Task: estimate the DFT-PBEsol result for hexagonal NbW4CrN6 [P-6m2] (FM ordering).
Answer: DOS within ~0.4 eV of EF 0.575 states/eV per atom, spin polarization near EF 7.45 %, shear modulus (VRH average) 183.1 GPa, Young's modulus E in the Hill approximation 469.9 GPa, C11 634.5 GPa and C12 168.7 GPa

Task: estimate the DFT-r2SCAN result for HfTi3CN2 [P1].
Answer: DOS within ~0.4 eV of EF 0.338 states/eV per atom

Task: estimate the r2SCAN+D3(BJ)-ATM result for triclinic ZrTa3Pt2Ge4 [P1] (P1-ordered, unlike-pair fraction 50%).
Answer: DOS within ~0.4 eV of EF 0.407 states/eV per atom

Task: estimate the DFT-r2SCAN result for orthorhombic Ni2Si [Pnma].
Answer: DOS within ~0.4 eV of EF 0.392 states/eV per atom